DFT results

W in place of Ti at the coincidence-lattice heterointerface of C54 TiSi2(001) and body-centred cubic Ta(110), most stable site, one solute atom per 1.18 nm², matched at 6:15 surface cells, rotated by 10.7°, Ta strained by 1.6% and 0.2%, with a the shortest axis and c the longest | r2SCAN meta-GGA (remark: an idealized interface, with no sites tried inside the Ta) | nearest Si neighbor distance of the W solute 2.55 Å | nearest Ta neighbor distance of the W solute 2.97 Å | nearest Ti neighbor distance of the W solute 3.07 Å | Q_Bader(W solute) -0.07 e | V_Vor(W solute) 14.5 Å³